Compound & Symmetry & Case & Method & Remark & Result \\
\hline
orthorhombic rhodium silicide (RhSi) & Pnma & Ca$_\text{Rh}$ & DFT-r2SCAN & - & net Bader charge of calcium 1.21 e; atomic magnetic moment of calcium 0 μ_B; trace of the relaxation volume tensor 13.1 Å^3; shortest Ca-Si interatomic distance 2.64 Å; shortest Ca-Rh interatomic distance 2.81 Å \\
hexagonal vanadium nitride (VN) & P-6m2 & Ca$_\text{V}$ & DFT-r2SCAN & a structure wasn't relaxed in its final electronic state & net Bader charge of calcium 1.23 e; atomic magnetic moment of calcium 0.06 μ_B; trace of the relaxation volume tensor 9.4 Å^3; shortest Ca-N interatomic distance 2.20 Å; shortest Ca-V interatomic distance 2.66 Å \\